Computed values

PET-OMAD-S (machine-learned potential) run on tetragonal Al5AuW2 [P4/mmm] (remark: without LO-TO splitting) finished: highest phonon wavenumber at q = 0 (without LO–TO splitting) = 347 1/cm
GGA-PBE run on Sr2TiPbO6 [Fm-3m] (remark: without LO-TO splitting) finished: highest phonon wavenumber at q = 0 (without LO–TO splitting) = 758 1/cm
CHGNet 0.3.0 (machine-learned potential) run on rhombohedral Cd2MgO4Zn [R3m] (remark: without LO-TO splitting) finished: highest phonon wavenumber at q = 0 (without LO–TO splitting) = 524 1/cm
GGA-PBE run on InAlAsSb [Pmm2], +2.4% biaxial strain in the (001) plane, other dimensions held (remark: without LO-TO splitting) finished: highest phonon wavenumber at q = 0 (without LO–TO splitting) = 300 1/cm
GGA-PBEsol run on LaRh3B [Pm-3m], +2.25% uniaxial strain along [001], other dimensions held (remark: without LO-TO splitting) finished: highest phonon wavenumber at q = 0 (without LO–TO splitting) = 485 1/cm
MACE-MPA-0 (machine-learned potential) run on Ta3NbSe10 [P4mm] (remark: without LO-TO splitting) finished: highest phonon wavenumber at q = 0 (without LO–TO splitting) = 277 1/cm
MEAM (force field) run on Sm-type lithium metal, -1% uniaxial deformation along [0001] (remark: without LO-TO splitting) finished: highest phonon wavenumber at q = 0 (without LO–TO splitting) = 230 1/cm
EAM (force field) run on hexagonal Co6TaW [P-6m2] (remark: without LO-TO splitting) finished: highest phonon wavenumber at q = 0 (without LO–TO splitting) = 299 1/cm